With DFT (PBEsol), we obtain for a (001)-oriented film of NiSi (nickel monosilicide) (~8 Å thick) an E_vac − EF of 4.57 eV.

Calculations on a (010) film of TiGe2 (about 11 Å thick) with DFT (PBEsol) yield an E_vac − EF of 4.62 eV.

Calculations on the (10-10) surface of SrIn2 in P63/mmc (8.7 Å film) with DFT (PBEsol) yield an E_vac − EF of 4.26 eV.

With DFT (PBE), we obtain for the (11-20) surface of Li2Zn in R3m (10.0 Å film) an E_vac − EF of 2.82 eV.

Calculations on PtCu5(010) in No. 65 (16.1 Å thick film) with r2SCAN meta-GGA yield an E_vac − EF of 4.54 eV.

Calculations on W2MoSi6(100) in No. 12 (3.9 Å thick film) with DFT (PBE) yield an E_vac − EF of 4.49 eV.

With DFT (PBEsol), we obtain for the (10-10) surface of MoAl5 in P6322 (12.7 Å film) an E_vac − EF of 4.12 eV.

Calculations on the (0001) surface of C40 CrSi2 in P6222 (8.5 Å film) with DFT (PBE) (remark: doubtful) yield an E_vac − EF of 4.19 eV. In the lab, CrSi2 (P6222) shows a work function of 3.78 eV.